Task: estimate the GGA-PBEsol result for trigonal ordered LiBa₀.₅Ca₀.₅As [P3̄m1].
Answer: cell length a 4.507 Å, unit cell dimension c 7.814 Å, density ρ 4.121 g/cm^3 and average distance from each atom to its closest neighbor 2.807 Å

Q: What does GGA-PBEsol give for orthorhombic GaRu₃NbTi [Amm2] (remark: without LO-TO splitting)?
A: The ω_max(Γ) is 281 1/cm.